Formula	Symmetry	Case	Functional	Density of states within about 0.4 eV of the Fermi energy [states/eV per atom]
TaZr2C2N	No. 139	substitutional W on the Zr site, 1 in every 10 substituted	PBEsol	0.295